Computed values

vanadium(III) chloride [C2/c, monoclinic], under an applied pressure of 2 GPa by r2SCAN+D3(BJ) => net spin moment 0.5 μB/atom
YIr3Si2 [P6/mmm, hexagonal] by HSE06 => formation energy from the elements -1.1 eV per atom
Mg6Rh2Pt [P-3m1, trigonal], biaxial ε_∥ = +1%, (0001) plane by PBEsol => N(E) within ~0.2 eV of E_F 0.302 states/eV per atom, total energy per atom referenced to zero strain 1.966 meV atom⁻¹, avg. in-plane stress (+ = tension) 1.955 GPa
CsCl-type rhodium aluminide, biaxial ε_∥ = +1.5%, (001) plane by LDA => N(E) within ~0.2 eV of E_F 0.372 states/eV per atom, mean Fermi speed 4.716 10⁵ m/s
BaMgAsH [P4/nmm] by PBEsol => C13 28.00 GPa, C33 38.81 GPa, C44 31.21 GPa, ν (Hill average) 0.225, polycrystalline longitudinal elastic wave velocity v_l 4.065 km s⁻¹, transverse acoustic velocity v_T in polycrystalline form 2.423 km s⁻¹
W2MoSe6 [P-6m2, hexagonal], biaxial ε_∥ = -1.5%, (0001) plane by GW (G₀W₀@HSE06) => computed min. direct gap 2.282 eV
orthorhombic beryllium silicon nitride [Pna21, orthorhombic], biaxial ε_∥ = +0.75%, (001) plane by HSE06 => average electron effective mass 0.46 m_e
Au2Cu3NiIn2 [Amm2] by HSE12+SOC => average volume per atom 15 Å³/atom
ZrScNi7 [Cm] by r2SCAN => formation energy from the elements -0.4 eV per atom
Hf2InTe4 [P2/m, monoclinic], uniaxially strained by +1% along [010] by r2SCAN => d_max from In to its first coordination shell 3.455 Å, average transverse strain -0.230 %
Zn2Pb2SSe2Te [Amm2] by MACE-MPA-0 (machine-learned potential) => average volume per atom 31 Å³/atom
ZrNbSiGe [Pmmm, orthorhombic] by r2SCAN => N(E) within ~0.2 eV of E_F 0.539 states/eV per atom, mean Fermi speed 5.601 10⁵ m/s